Calculated properties

We ran r²SCAN+rVV10 on a surface Ir atom (bonded to 9 Ir, and to S of the adsorbate; 1.1 Å below the adsorbate-free surface's top heavy atom) beside reacted SOCl2 (split into ClOS (on Ir and O) and Cl (on Ir)) on Ir(111), with a quarter layer of O in fcc hollows (2×2) (coverage 0.98 per nm²) (remark: other products may be lower) and found that its d$_{min}$(Ir–Ir) is 2.71 angstrom, its largest bonded Ir–Ir distance is 2.78 angstrom and its Ir–S bond length to the adsorbate is 2.18 angstrom.